{"compound": "Bi3Se4", "space_group": "R-3m", "system": "at 1.5 GPa", "method": "DFT-LDA", "density of states within about 0.2 eV of the Fermi level [states/eV per atom]": 0.394}
{"compound": "Rb2Sc2Sb2S", "space_group": "I4/mmm", "method": "DFT-LDA", "density of states within about 0.2 eV of the Fermi level [states/eV per atom]": 0.278}